Calculated properties

| Formula | Space group | Case | Theory | Remark | Total (electronic + ionic) dielectric constant | measured |
|---|---|---|---|---|---|---|
| InFrTe2 | No. 194 | - | DFT-PBEsol | doubtful | 18.9 | - |
| AlHI | No. 71 | - | DFT-PBEsol | doubtful | 42.7 | - |
| Al2Na6As3P | No. 8 | - | DFT (r2SCAN) | - | 15.4 | - |
| calcium tin oxide | No. 12 | - | DFT (r2SCAN) | - | 11.5 | CaSnO3 (perovskite, Pnma): static permittivity 14 (ceramic, 293 K, at 1 MHz) |
| ScAgS2 | P3m1 | - | DFT (r2SCAN) | - | 17.4 | - |
| rubidium hexafluorotantalate | No. 225 | uniaxially strained by +2% along [001] | SG4 | - | 3.8 | - |
| Si2Se3O | No. 5 | - | DFT-PBEsol | - | 8.0 | - |
| In2Sr2Si2PN5 | No. 1 | - | DFT (r2SCAN) | - | 14.4 | - |